{"formula": "gaseous SO2F", "case": "name: fluorodioxosulfur", "xc": "r²SCAN-D4//ωB97X-D3(BJ)", "remark": "not checked against measurements", "IP_vert [eV]": 11.85, "adiabatic ionization potential [eV]": 10.70, "vertical EA [eV]": 2.66, "negative-ion vertical detachment energy [eV]": 4.07}
{"formula": "gaseous MgCl(SH)", "case": "name: chloro(sulfanyl)magnesium", "xc": "B2GP-PLYP-D3(BJ)//ωB97X-D3(BJ)", "remark": "not checked against measurements", "IP_vert [eV]": 9.82, "adiabatic ionization potential [eV]": 9.56, "vertical EA [eV]": 0.38, "AEA [eV]": 0.97, "negative-ion vertical detachment energy [eV]": 1.71}
{"formula": "gaseous GaMe2(O2CH)", "case": "name: (formato)dimethylgallium", "xc": "ωB97M-V//ωB97X-D3(BJ)", "remark": "not checked against measurements", "IP_vert [eV]": 10.17, "adiabatic ionization potential [eV]": 9.24, "adiabatic electron affinity (rearranged anion) [eV]": 0.00, "vertical detachment energy of the rearranged anion [eV]": 1.79}
{"formula": "gaseous GaMe(iPr)", "case": "name: isopropyl(methyl)gallium", "xc": "r²SCAN-D4//ωB97X-D3(BJ)", "remark": "not checked against measurements", "IP_vert [eV]": 6.80, "adiabatic ionization potential [eV]": 5.86, "vertical EA [eV]": 0.55, "AEA [eV]": 0.97, "negative-ion vertical detachment energy [eV]": 1.23}
{"formula": "gaseous AsH2(vinyl)", "case": "name: vinylarsine", "xc": "ωB97M-V//ωB97X-D3(BJ)", "remark": "not checked against measurements", "IP_vert [eV]": 9.70, "adiabatic ionization potential [eV]": 8.80}
{"formula": "gaseous SiH3(CF3)", "case": "name: (trifluoromethyl)silane", "xc": "ωB97M-V//ωB97X-D3(BJ)", "remark": "not checked against measurements", "IP_vert [eV]": 12.22}
{"formula": "gaseous SiPh(OMe)2", "case": "name: dimethoxo(phenyl)silicon", "xc": "r²SCAN-D4//ωB97X-D3(BJ)", "remark": "not checked against measurements", "IP_vert [eV]": 7.07, "adiabatic ionization potential [eV]": 5.78, "vertical EA [eV]": 0.64, "AEA [eV]": 1.29, "negative-ion vertical detachment energy [eV]": 2.02}
{"formula": "gaseous SiHF2I", "case": "name: difluoroiodosilane", "xc": "B2GP-PLYP-D3(BJ)//ωB97X-D3(BJ)", "IP_vert [eV]": 10.39, "adiabatic ionization potential [eV]": 9.96}
{"formula": "gaseous HfO2", "case": "name: hafnium dioxide", "xc": "CCSD(T)//ωB97X-D3(BJ)", "remark": "not checked against measurements", "IP_vert [eV]": 9.16, "vertical EA [eV]": 2.00, "AEA [eV]": 2.10, "negative-ion vertical detachment energy [eV]": 2.15}
{"formula": "gaseous Mg(NCO)2", "case": "name: bis(isocyanato)magnesium", "xc": "CCSD(T)//ωB97X-D3(BJ)", "remark": "not checked against measurements", "IP_vert [eV]": 10.89, "adiabatic ionization potential [eV]": 10.64, "vertical EA [eV]": 0.54, "AEA [eV]": 1.30, "negative-ion vertical detachment energy [eV]": 2.16}
{"formula": "gaseous TiCl3(O2CH)", "case": "name: trichloro(formato)titanium", "xc": "ωB97M-V//ωB97X-D3(BJ)", "remark": "not checked against measurements", "IP_vert [eV]": 11.41, "first adiabatic ionization energy (cation relaxes to a rearranged structure) [eV]": 10.61, "vertical EA [eV]": 2.50, "AEA [eV]": 3.07, "negative-ion vertical detachment energy [eV]": 3.54}
{"formula": "gaseous GeH2(AsH3)", "case": "name: (arsine)dihydridogermanium", "xc": "PBE0-D3(BJ)//ωB97X-D3(BJ)", "remark": "not checked against measurements", "IP_vert [eV]": 8.23, "adiabatic ionization potential [eV]": 7.58, "adiabatic electron affinity (rearranged anion) [eV]": 0.77, "vertical detachment energy of the rearranged anion [eV]": 1.94}
{"formula": "gaseous IrF3(NH2)", "case": "name: amidotrifluoroiridium", "xc": "CCSD(T)//ωB97X-D3(BJ)", "remark": "not checked against measurements", "IP_vert [eV]": 10.40, "vertical EA [eV]": 3.11, "AEA [eV]": 3.43, "negative-ion vertical detachment energy [eV]": 3.70}
{"formula": "gaseous ZrCp(NH2)", "case": "name: amido(cyclopentadienyl)zirconium", "xc": "ωB97M-V//ωB97X-D3(BJ)", "remark": "not checked against measurements", "IP_vert [eV]": 5.63, "adiabatic ionization potential [eV]": 5.61, "vertical EA [eV]": 0.11}
{"formula": "gaseous SiPh(OMe)", "case": "name: methoxo(phenyl)silicon", "xc": "B2GP-PLYP-D3(BJ)//ωB97X-D3(BJ)", "remark": "not checked against measurements", "IP_vert [eV]": 8.09, "adiabatic ionization potential [eV]": 7.58, "vertical EA [eV]": 0.28, "AEA [eV]": 0.45, "negative-ion vertical detachment energy [eV]": 0.55}
{"formula": "gaseous SiOCl2", "case": "name: dichlorooxosilicon", "xc": "B2GP-PLYP-D3(BJ)//ωB97X-D3(BJ)", "IP_vert [eV]": 11.31, "adiabatic ionization potential [eV]": 10.71}
{"formula": "gaseous VOBr2", "case": "name: dibromooxovanadium", "xc": "PBE0-D3(BJ)//ωB97X-D3(BJ)", "remark": "not checked against measurements; the double hybrid and the other functionals disagree", "IP_vert [eV]": 9.96}
{"formula": "gaseous CBr", "case": "name: bromomethylidyne radical", "xc": "CCSD(T)//ωB97X-D3(BJ)", "remark": "not checked against measurements", "IP_vert [eV]": 8.77, "vertical EA [eV]": 1.13, "AEA [eV]": 1.45, "negative-ion vertical detachment energy [eV]": 1.78}
{"formula": "gaseous InCl(NMe2)2", "case": "name: chlorobis(dimethylamido)indium", "xc": "r²SCAN-D4//ωB97X-D3(BJ)", "remark": "not checked against measurements", "IP_vert [eV]": 7.25, "adiabatic ionization potential [eV]": 7.24, "AEA [eV]": 1.46, "negative-ion vertical detachment energy [eV]": 2.21}
{"formula": "gaseous BF2(NH2)", "case": "name: aminodifluoroborane", "xc": "B2GP-PLYP-D3(BJ)//ωB97X-D3(BJ)", "IP_vert [eV]": 11.48}
{"formula": "gaseous InHMeCl", "case": "name: chlorohydrido(methyl)indium", "xc": "CCSD(T)//ωB97X-D3(BJ)", "remark": "not checked against measurements", "IP_vert [eV]": 10.26, "adiabatic ionization potential [eV]": 9.35, "vertical EA [eV]": 0.16, "AEA [eV]": 0.94, "negative-ion vertical detachment energy [eV]": 1.83}
{"formula": "gaseous SnBrI3", "case": "name: bromotriiodotin", "xc": "r²SCAN-D4//ωB97X-D3(BJ)", "remark": "not checked against measurements", "IP_vert [eV]": 9.12, "adiabatic ionization potential [eV]": 9.13, "AEA [eV]": 2.93}
{"formula": "gaseous AuO", "case": "name: gold monoxide", "xc": "ωB97M-V//ωB97X-D3(BJ)", "remark": "not checked against measurements", "IP_vert [eV]": 9.79, "adiabatic ionization potential [eV]": 9.79}
{"formula": "gaseous AlCl2(NEtMe)", "case": "name: dichloro(ethylmethylamido)aluminium", "xc": "PBE0-D3(BJ)//ωB97X-D3(BJ)", "IP_vert [eV]": 8.61}
{"formula": "gaseous Hf(SiCl3)Cl3", "case": "name: trichloro(trichlorosilyl)hafnium", "xc": "r²SCAN-D4//ωB97X-D3(BJ)", "remark": "not checked against measurements", "IP_vert [eV]": 9.53, "first adiabatic ionization energy (cation relaxes to a rearranged structure) [eV]": 8.44, "vertical EA [eV]": 1.54, "AEA [eV]": 1.97, "negative-ion vertical detachment energy [eV]": 2.58}
{"formula": "gaseous RhCl(CO)", "case": "name: carbonylchlororhodium", "xc": "CCSD(T)//ωB97X-D3(BJ)", "remark": "not checked against measurements; a ground state's spin is unsure", "IP_vert [eV]": 9.72, "adiabatic ionization potential [eV]": 9.16, "vertical EA [eV]": 2.72, "AEA [eV]": 2.93}
{"formula": "gaseous MoOF", "case": "name: fluorooxomolybdenum", "xc": "B2GP-PLYP-D3(BJ)//ωB97X-D3(BJ)", "remark": "not checked against measurements", "IP_vert [eV]": 8.52, "adiabatic ionization potential [eV]": 8.42, "vertical EA [eV]": 1.22, "AEA [eV]": 1.29, "negative-ion vertical detachment energy [eV]": 1.31}
{"formula": "gaseous As(NMe2)", "case": "name: (dimethylamido)arsenic", "xc": "B2GP-PLYP-D3(BJ)//ωB97X-D3(BJ)", "remark": "not checked against measurements; a ground state's spin is unsure; spin-contaminated", "IP_vert [eV]": 7.15, "adiabatic ionization potential [eV]": 6.84}
{"formula": "gaseous Ni(NH2)2", "case": "name: diamidonickel", "xc": "B2GP-PLYP-D3(BJ)//ωB97X-D3(BJ)", "remark": "not checked against measurements", "IP_vert [eV]": 8.63}
{"formula": "gaseous Ru(dmbd)(CO)2", "case": "name: dicarbonyl(2,3-dimethylbutadiene)ruthenium", "xc": "ωB97M-V//ωB97X-D3(BJ)", "remark": "not checked against measurements", "IP_vert [eV]": 7.82, "adiabatic ionization potential [eV]": 6.72, "vertical EA [eV]": 0.85, "AEA [eV]": 1.14, "negative-ion vertical detachment energy [eV]": 1.46}
{"formula": "gaseous CCl3O", "case": "name: trichloromethoxy radical", "xc": "B2GP-PLYP-D3(BJ)//ωB97X-D3(BJ)", "remark": "not checked against measurements", "IP_vert [eV]": 11.52, "IE_ad (cation made up of loosely associated fragments) [eV]": 8.09, "vertical EA [eV]": 3.80, "negative-ion vertical detachment energy [eV]": 5.68}
{"formula": "gaseous Ir(dmae)", "case": "name: (2-dimethylaminoethoxo)iridium", "xc": "ωB97M-V//ωB97X-D3(BJ)", "remark": "not checked against measurements", "IP_vert [eV]": 6.19, "adiabatic ionization potential [eV]": 6.08, "vertical EA [eV]": 0.09}